Task: estimate the DFT-r2SCAN result for Mg10Ga4H in I222 (no spin).
Answer: formation energy -0.1 eV atom⁻¹

Q: What does r2SCAN+rVV10 give for Er2Tl3In3 in Pmmm?
A: The formation energy is -0.4 eV atom⁻¹.

Q: What does DFT-HSE06 give for ordered In1.5Ga0.5O3 in Ia-3?
A: The formation energy is -1.7 eV atom⁻¹.

Task: estimate the DFT-r2SCAN result for H2NNa3O3Si in P-1.
Answer: formation energy -1.7 eV atom⁻¹

Task: estimate the r2SCAN+D4 result for S3SbSc in Pnma.
Answer: formation energy -1.3 eV atom⁻¹

Task: estimate the DFT-r2SCAN result for O10SrV4 in P-1.
Answer: formation energy -2.8 eV atom⁻¹

Task: estimate the DFT-r2SCAN result for ZrTiNbN4 in Amm2.
Answer: formation energy -1.6 eV atom⁻¹

Task: estimate the r2SCANh result for Cu24NP7S16Se16 in Cm.
Answer: formation energy -0.2 eV atom⁻¹